Simulation summary

HSE06 predicts that an O vacancy with added NH near the interface of amorphous HfO2 on amorphous SiO2 (0.3 Å into the amorphous HfO2 from interface 1) (remark: one site in one model; a metastable level; the glass itself may hold the carrier; this method missed its lab check) has a transition level above valence band of amorphous HfO2 (+1/0) of 0.97 eV and a transition level above valence band of amorphous HfO2 (0/-1) of 5.37 eV.